Within rev-vdW-DF2//r²SCAN+rVV10, the removal of one surface atom as Ru(g) on initially unpassivated ruthenium (0001) surface with nitrogen adsorbed to an areal density of 15.9 atoms/nm² (surface area of 0.76 nm² per cell) (remark: not checked against measurements; a rebuilt layer, which a real surface needn't reach; an upper bound) is found to have a ΔE<sub>rem</sub> (minimum over sites found, any ligands supplied by the surface) of 8.24 eV. The etch step (*O)3Si(CH3) + O(g) → (*O)3Si(CH2•) + OH(g) (O• taking H) on SiO<sub>2</sub>(101) (α-cristobalite) with a surface hydroxyl density of 4.9 nm⁻² in the form of single silanols (surface area of 1.63 nm² per cell) was studied in RPBE//r²SCAN+rVV10 (remark: r2SCAN+rVV10 missed its lab check on barriers; its electronic state is in doubt; semilocal DFT tends to lower or remove radicals' barriers), where its activation energy of the reverse reaction, measured from the adsorbed products equals 0.35 eV and its overall barrier including desorption (largest rise from any state to a later one) equals 0.23 eV. gaseous ZnMe2 (name: dimethylzinc) was studied in ωB97X-D3(BJ), where its Zn partial atomic charge (Hirshfeld) equals 0.50 e and its Hirshfeld charge q(CH3) of each methyl ligand equals -0.25 e. Within r²SCAN+SOC + Boltzmann transport with a constant relaxation time, NiPt<sub>2</sub>Ge [Fmmm, No. 69] (structure optimized with r2SCAN, axes chosen so that c > b > a) (remark: the same calculation in r2SCAN missed its lab check on Hall coefficients for a constant mean free path; the mean Hall coefficient's sign depends on the scattering that is assumed) is found to have an ordinary Hall coefficient R<sub>0</sub> at 295 K in a weak field parallel to a (negative for electron-like carriers) of 23.8 ×10⁻¹⁰ m³/C, a low-field Hall coefficient R<sub>0</sub> for H ∥ b at T = 295 K of 1.63 ×10⁻¹⁰ m³/C, an ordinary weak-field Hall coefficient at 295 K with the field along the c axis (negative for electron-like carriers) of 10.0 ×10⁻¹⁰ m³/C and an orientationally averaged weak-field ordinary Hall coefficient at 295 K of 11.8 ×10⁻¹⁰ m³/C. Within r²SCAN ΔSCF, a Nb<sub>Zn</sub> center in wurtzite zinc oxide (charge +3, atom: O with 1 Nb at 1.89 Å and 3 Zn at 2.09 to 2.22 Å, 1.9 Å from the defect) (remark: such values missed their lab check) is found to have an O 1s core-electron binding energy shift (ΔCEBE) relative to the pristine lattice of 2.10 eV, an initial-state component of the oxygen 1s XPS chemical shift, referenced to the defect-free host of 2.27 eV and a screening contribution to the O 1s binding-energy shift with respect to the pristine crystal of -0.17 eV. Within DFT-LDA, Sr-site-substituted SrTiO<sub>3</sub> in the perovskite structure (1 Zn per 8 f.u.) (stress-free, space group Amm2, pseudocubic axes a ≤ b ≤ c) (remark: not checked against measurements; the cell is polar, so this may be a frozen ferroelectric's response; omits the quantum motion that keeps real SrTiO3 non-polar; includes local shifts around the defects) is found to have a point-charge polarization with formal ionic charges of 27.6 μC/cm². the vapor-phase ligand metathesis of BCl<sub>3</sub> with SiH<sub>4</sub> giving BHCl<sub>2</sub> and SiH<sub>3</sub>Cl was studied in transition-state theory with Eckart tunneling on PW6B95-D3(BJ)//ωB97X-D3(BJ) (remark: not checked against measurements), where its log10 k<sub>HPL</sub> at 100 °C (k in cm³/molecule/s) equals -26.1, its log10 k<sub>HPL</sub> at 200 °C (k in cm³/molecule/s) equals -23.3, its log10 k<sub>HPL</sub> at 300 °C (k in cm³/molecule/s) equals -21.4 and its log10 k<sub>HPL</sub> at 400 °C (k in cm³/molecule/s) equals -20.1. Within r2SCAN meta-GGA, a Ga atom (bonded to 4 O; to 5 O without the defect; 3.34 Å from the defect) at interstitial H (charge +1; as a hydroxyl; nearest metals In at 2.7 Å, Ga at 2.9 Å, In at 2.9 Å, Ga at 3.2 Å and Ga at 3.3 Å) in amorphous mixed oxide of indium, gallium and zinc in the atomic proportions 1:2:1 (remark: such values missed their lab check; a learned potential made the glass; includes a lasting rearrangement of the glass; the sign means little, as η is near 1) is found to have a nuclear quadrupole coupling constant C_Q of ⁷¹Ga of 17.5 MHz and an EFG asymmetry parameter η of 0.91. Within r²SCAN molecular dynamics, the recoil ejection of F from the surface of H/Si(111) (initially one H atop each surface Si) with 2.6 × 10¹⁴ cm⁻² of the H replaced by F (outermost F atom with 1 F-Si bond to the surface, 6.659 eV recoil along the outward surface normal, 1.15 nm² cell, 0 K, single trajectory) is found to have a height of the F atom above its initial position at 6.87 fs of 0.53 Å, a height of the F atom above its initial position at 15.18 fs of 1.06 Å, a height of the F atom above its initial position at 24.18 fs of 1.52 Å, a height of the F atom above its initial position at 36.18 fs of 2.00 Å, a height of the F atom above its initial position at 51.18 fs of 2.51 Å and a height of the F atom above its initial position at 67.68 fs of 3.00 Å. gaseous Mo(NtBu)(NH2) (name: amido(tert-butylimido)molybdenum) was studied in ωB97M-V//ωB97X-D3(BJ) (remark: not checked against measurements), where its ionisation energy (vertical) equals 7.21 eV, its IP_ad equals 6.58 eV, its vertical EA equals 0.79 eV, its adiabatic electron affinity EA_ad equals 0.90 eV and its VDE of the anion equals 0.90 eV. An O atom (bonded to 2 In and 1 Ga; 2.60 Å from the defect) at an O vacancy (charge +2; the missing O was bonded to 3 In and 1 Zn; nearest metals In at 2.1 Å, Zn at 2.2 Å, In at 2.4 Å, In at 2.9 Å and Ga at 3.0 Å) in amorphous InGaZnO4 was studied in LAK on r²SCAN geometries (remark: such values missed their lab check; a learned potential made the glass), where its ¹⁷O quadrupole coupling C_Q (eQV_zz/h) equals 5.78 MHz. A N<sub>O</sub> center in sinoite (disilicon dinitride oxide) (charge -1, Cs symmetry, local vibrational mode: the 2nd highest of 2, in a phonon gap) was studied in HSE06 at r²SCAN's lattice (remark: its lab check passed, but had no case like this; may lie within the host's longitudinal optical band), where its ω<sub>harm</sub> equals 804 cm^-1. Within r²SCAN+rVV10, the etch step (*Ge)(*GeH)(*Si)SiH + HF(g) → (*GeH)(*Si)SiHF + *GeH (HF breaking the Si-Ge back bond) on (100) surface of Si<sub>0.5</sub>Ge<sub>0.5</sub> in the 2×1 reconstruction with one H at each end of every dimer (Si site, nearest neighbors before the step: H 1.49 Å, Si 2.36 Å, Ge 2.40 Å, Ge 2.45 Å, bond broken: 2.40 Å, cell area: 1.22 nm²) (remark: one random arrangement of the alloy) is found to have a ZPE correction to the activation energy from the adsorbed state of -0.10 eV, a ZPE correction to the transition-state energy relative to the separated reactants of -0.06 eV, a ZPE(adsorbed reactant state) − ZPE(separated reactants) of 0.04 eV and a zero-point term in the energy of reaction, referenced to the separated reactants of 0.02 eV. Within ωB97M-V//ωB97X-D3(BJ), the gas-phase dissociative electron attachment e⁻ + YMe3 → YMe2 + CH3⁻ (remark: not checked against measurements) is found to have a thermochemical threshold at 0 K of 2.83 eV. a two-atom system of uncharged Ne and Ni in free space (lowest state found, classical two-body scattering using the repulsive portion of V(R), COM collision energy) was studied in scalar-relativistic ωB97M-V (remark: not checked against measurements), where its momentum-transfer cross section at 100 eV equals 2.50 Å², its momentum-transfer cross section at 300 eV equals 1.42 Å², its momentum-transfer cross section at 1000 eV equals 0.679 Å² and its momentum-transfer cross section at 3000 eV equals 0.315 Å². A P<sub>In</sub> center in ordered In<sub>0.75</sub>Al<sub>0.25</sub>As [P-43m, No. 215] (ordered phase of the alloy) was studied in HSE06 hybrid DFT, where its zero-phonon line (ZPL) for hole capture at q = +1 equals 0.70 eV, its Franck-Condon shift d<sub>FC</sub> for capture of a hole by a center of charge +1 equals 0.23 eV, its average vibrational quantum for hole capture by a center of charge +1 equals 24 meV, its lower bound on the Huang–Rhys factor S for hole capture in charge state +1 equals 9.6, its ΔE<sub>b</sub> (classical, nonradiative hole capture, q = +1) equals 0.24 eV and its emission peak energy for radiative hole capture in charge state +1 equals 0.47 eV.